Simulation summary

B substituting for Si at the (211) twin boundary in C11b WSi2, one solute atom per 0.85 nm²
functional: DFT-r2SCAN
remark: not checked against measurements
E_seg at the most stable segregation site, relative to a substitutional site in bulk WSi2 (negative if bound): -1.15 eV